Simulation summary

Calculations on Co<sub>2</sub>CuPd<sub>2</sub> (No. 92) with DFT (r2SCAN) yield a net spin moment of 0.87 μ_B/atom. Calculations on Ag<sub>2</sub>Sn<sub>2</sub>Sr (No. 139) with DFT (r2SCAN) yield a net spin moment of 0.00 μ_B/atom. Calculations on BrClO<sub>2</sub>V<sub>2</sub> (No. 146) with DFT (PBE) yield a net spin moment of 0.67 μ_B/atom. Calculations on K<sub>2</sub>NiSb<sub>2</sub> (No. 63) with DFT (r2SCAN) yield a net spin moment of 0.00 μ_B/atom. Calculations on B<sub>2</sub>Be<sub>3</sub>O<sub>9</sub>Sc<sub>2</sub> (No. 143) with DFT (r2SCAN) yield a net spin moment of 0.00 μ_B/atom. Calculations on ClIrS (No. 186) with r²SCAN+rVV10 yield a net spin moment of 0.00 μ_B/atom. Calculations on Be<sub>2</sub>Ta (No. 194) with DFT (r2SCAN) yield a net spin moment of 0.04 μ_B/atom. With DFT (r2SCAN), we obtain for NaScSiO4 (R-3) a net spin moment of 0.00 μ_B/atom. Calculations on Fe<sub>2</sub>Li<sub>2</sub>O<sub>5</sub> (No. 12) with r²SCAN+U yield a net spin moment of 0.00 μ_B/atom. Calculations on F<sub>9</sub>Ni<sub>2</sub>Rb<sub>2</sub> (No. 221) with r²SCAN+U yield a net spin moment of 0.00 μ_B/atom. With DFT (r2SCAN), we obtain for N<sub>4</sub>NiTi<sub>3</sub> (No. 221) a net spin moment of 0.00 μ_B/atom. Calculations on RbBeB3O6 (P1) with r²SCAN+rVV10 yield a net spin moment of 0.00 μ_B/atom. Calculations on K2ReH9 (R32) with DFT (r2SCAN) yield a net spin moment of 0.00 μ_B/atom. Calculations on sodium bismuth titanate (No. 99) with r²SCAN+rVV10 yield a net spin moment of 0.00 μ_B/atom. With DFT (PBE), we obtain for Mg<sub>3</sub>Pt<sub>3</sub>Sn<sub>2</sub>Sr (No. 63) a net spin moment of 0.00 μ_B/atom. Calculations on F<sub>6</sub>GaKTl<sub>2</sub> (No. 148) with DFT (PBEsol) yield a net spin moment of 0.00 μ_B/atom. Calculations on beta-RuP4 (P-1) with DFT (r2SCAN) yield a net spin moment of 0.00 μ_B/atom. With r²SCAN+D4, we obtain for Cl<sub>3</sub>O<sub>3</sub>ScY<sub>2</sub> (No. 67) a net spin moment of 0.00 μ_B/atom. With r²SCAN+rVV10, we obtain for Na3AsS3 (Pm-3m) a net spin moment of 0.00 μ_B/atom. Calculations on Li2InPb (P4/mmm) with DFT (r2SCAN) yield a net spin moment of 0.00 μ_B/atom. With DFT (r2SCAN), we obtain for Si<sub>2</sub>TcTi (No. 26) a net spin moment of 0.00 μ_B/atom. With DFT (r2SCAN), we obtain for UZrIr6 (P4/mmm) a net spin moment of 0.00 μ_B/atom. Calculations on K<sub>2</sub>NiS<sub>2</sub> (No. 139) with r²SCAN+rVV10 yield a net spin moment of 0.00 μ_B/atom. Calculations on AuF<sub>3</sub>Lu<sub>2</sub>O<sub>2</sub> (No. 12) with hybrid DFT (HSE06) yield a net spin moment of 0.00 μ_B/atom. Calculations on LaOs2B2 (I4/mmm) with DFT (r2SCAN) yield a net spin moment of 0.00 μ_B/atom. With DFT (r2SCAN), we obtain for lithium oxalate (No. 14) a net spin moment of 0.00 μ_B/atom. Calculations on HfTi2Al (P4/mmm) with DFT (r2SCAN) yield a net spin moment of 0.00 μ_B/atom. With DFT (r2SCAN), we obtain for AuMnPd (No. 65) a net spin moment of 0.00 μ_B/atom. Calculations on lead titanate (No. 91) with DFT (PBE) yield a net spin moment of 0.00 μ_B/atom. Calculations on BeFeMo (No. 63) with DFT (r2SCAN) yield a net spin moment of 0.73 μ_B/atom. With DFT (r2SCAN), we obtain for CoIn<sub>5</sub>Y (No. 123) a net spin moment of 0.00 μ_B/atom. Calculations on NaNiF4 (I4/mcm) with r²SCAN+U (remark: the magnetic order is undecided) yield a net spin moment of 0.17 μ_B/atom.